hexagonal BaZrAs2 (space group P63/mmc) was studied in SevenNet-l3i5 (machine-learned potential), where its shear modulus (VRH average) equals 28.96 GPa, its isotropic Young's modulus in the Voigt–Reuss–Hill (VRH) scheme equals 75.91 GPa, its elastic stiffness constant C11 equals 94.51 GPa, its elastic stiffness constant C12 equals 43.69 GPa, its elastic stiffness constant C13 equals 55.43 GPa and its elastic stiffness constant C33 equals 109.0 GPa.

Zr2HfS2Se4 (space group P3m1) (+1.5% biaxial strain in the (0001) plane, other dimensions held) was studied in SCAN, where its calculated lowest direct bandgap equals 1.323 eV.

monoclinic C14H24Ge2 (space group C2/m) was studied in HSE06+D3 (remark: doubtful: two programs disagree under rVV10), where its effective mass of electrons equals 2.36 m_e.

Within r²SCAN, orthorhombic PbHg2SnS4 (space group Pmmm) is found to have a ρ_calc of 7.678 g cm⁻³, an average distance from each atom to its closest neighbor of 2.824 Å, a lattice parameter a of 4.020 Å, a b of 5.690 Å, a c-axis length of 8.087 Å and an average distance from the Hg site to its 6 nearest neighbors of 2.849 Å.

Within PET-OMat-S (machine-learned potential), tetragonal CoPd4Ni2Cu (space group P4mm) (remark: without LO-TO splitting) is found to have a highest phonon wavenumber at q = 0 (without LO–TO splitting) of 233 1/cm.

orthorhombic Fe4CoNi2 (space group Fmm2) (ε_biax = +3% in the (001) plane, all other strains zero) was studied in r²SCAN, where its average DOS within approximately ±0.2 eV of the Fermi level equals 0.739 states/eV per atom, its spin polarization around the Fermi energy equals -61.80 %, its largest atomic spin magnetic moment equals 3.002 Bohr magnetons, its strain-induced change in total energy equals 26.67 meV atom⁻¹ and its average in-plane normal stress (+ tensile, − compressive) equals 11.27 GPa.

Within PBEsol, monoclinic Co2IrPd (space group P21/m) is found to have a ρ_calc of 13.67 g cm⁻³, an average distance from each atom to its closest neighbor of 2.490 Å, a lattice parameter a of 4.565 Å, a b of 2.633 Å, a c-axis length of 8.571 Å and a lattice parameter β (conventional cell) of 100.9 deg.

monoclinic B2SbAs (space group Cm) (uniaxial [100] strain of +2%) was studied in evGW0@r²SCAN, where its calculated lowest direct bandgap equals 1.196 eV.

Within r²SCAN0, tetragonal BIT (pressure: 5 GPa) is found to have a calculated E_gap of 4.3 eV. When Bi4Ti3O12 (phase not stated) at ambient pressure is measured, the band gap is 2.9 eV.

full-Heusler MnCo2Ge was studied in MS-PBEl, where its average DOS within approximately ±0.2 eV of the Fermi level equals 0.333 states/eV per atom, its mean Fermi speed equals 4.894 10⁵ m/s, its spin polarization around the Fermi energy equals 97.43 % and its largest atomic spin magnetic moment equals 3.130 Bohr magnetons. Experimentally, it has an ordered moment of 3.6 μB (L21, for Mn).

Within MACE-MPA-0 (machine-learned potential), Nb2AuAl3 (space group R-3m) is found to have an elastic stiffness constant C44 of 81.55 GPa, a νH of 0.275, an aggregate compressional wave velocity VP of 5.918 km/s, a transverse wave speed cT in a polycrystalline solid of 3.299 km/s and an elastic-constant Debye temperature TD of 430.9 K.

Within PET-OMat-S (machine-learned potential), triclinic Ti2Mo8AlNi (space group P-1) is found to have a cell volume per atom of 15 A^3/atom.

tetragonal KGdTe4 (space group P4/nbm) was studied in HSE06, where its largest atomic spin magnetic moment equals 7.099 Bohr magnetons.

Within BLYP, trigonal MgHg2Te3 (space group P-3m1) is found to have an average DOS within approximately ±0.2 eV of the Fermi level of 0.602 states/eV per atom.

Within r²SCAN+rVV10, a freestanding sheet of BiSbS3 is found to have a CBM depth below vacuum of 5.1 eV.

monoclinic CoRu5Sn6 (space group C2/m) (+2.4% (001) biaxial strain) was studied in r²SCAN, where its largest atomic spin magnetic moment equals 1.903 Bohr magnetons.